Computed values

According to r²SCAN+rVV10, the reaction Te-O + NH3 → Te-NH2 + H-O of one molecule with one Te-O bond in a-TeO2 (at a single typical bond 1.99 Å long, where the attacked tellurium has 4 Te–O bonds and the leaving oxygen has 2 O–Te bonds 126° apart, ahead of the molecule's arrival) (remark: a learned potential made the glass) has a Bader charge on Te at the site of attack of 2.36 e and a Bader charge on the leaving O atom of -1.16 e.